DFT results

polar orthorhombic (Pca21) Hf0.75Zr0.25O2 with La on 12.5% of the cation sites and compensating vacancies on 3.12% of the O sites, unstressed, one Hf21Zr7La4O62 special quasi-random structure, single-domain, long axis labelled 1, positive 3 along the polarization relative to the fluorite parent phase by HSE06 (remark: not checked against measurements; the polar phase is strongly distorted) → piezoelectric modulus e31 -1.41 C m⁻², piezoelectric modulus e32 -1.37 C m⁻², piezoelectric modulus e15 -0.06 C m⁻², piezoelectric modulus e24 0.43 C m⁻²